HSE06 run on TiTa2NbC4 [P4/mmm, #123], (110) facet, 6.6 Å film (remark: doubtful: it includes the strain energy of another functional's geometry) finished: surface energy σ = 1.64 J m-2
PBEsol run on MgVO3 [Cmcm, #63], (110) facet, 18.6 Å film finished: surface energy σ = 1.19 J m-2